First-principles data

(021)-oriented Rh16Ge15B surface (space group Pm, monoclinic), slab: large by r2SCAN => adsorption energy of H2O by r2SCAN -0.36 eV, adsorption energy of NH3 by r2SCAN -0.71 eV, adsorption energy of H2O less that of NH3 by r2SCAN 0.35 eV
Ni8Pt8B (space group Amm2), (001) surface by r2SCAN => adsorption energy of H2O by r2SCAN -0.55 eV